DFT results

Formula & Symmetry & Case & Method & Remark & Highest optical phonon frequency at Γ [1/cm] \\
\hline
orthorhombic WAlO4 & Cmmm & (010)-plane biaxial strain: +2.4% & DFT-r2SCAN & without LO-TO splitting & 840 \\
tetragonal Al2B3N5 & I-4m2 & (100)-plane biaxial strain: +2% & DFT-PBEsol & without LO-TO splitting & 1088 \\
Cs2ScAlTe4 & C2 & +3% biaxial strain in the (001) plane & DFT-PBEsol & without LO-TO splitting & 337 \\
orthorhombic phosphorus pentaselenide & Fdd2 & in the As2Se5 lattice & DFT-r2SCAN & without LO-TO splitting & 406 \\